DFT results

| crystal | space group | system | method | remark | log₁₀ cv for 50% P trapping at 100 °C (cv in vacancies per host atom) | log₁₀ cv for 50% P trapping at 400 °C (cv in vacancies per host atom) | log₁₀ cv for 50% P trapping at 800 °C (cv in vacancies per host atom) |
|---|---|---|---|---|---|---|---|
| Al-Sc compound Al3Sc | Pm-3m | P at a vacancy trap on the Sc sublattice | RPBE on rescaled r2SCAN geometries | not checked against measurements | -19.4 | -11.1 | -7.2 |